First-principles data

CoCu₄PtSc₆ [C2/m]
functional: DFT-LDA
remark: doubtful: it includes the strain energy of another functional's geometry
enthalpy of mixing ΔH_mix from the Cmmm end members Sc₃CoCu₂ and Sc₃PtCu₂: 5.117 meV/atom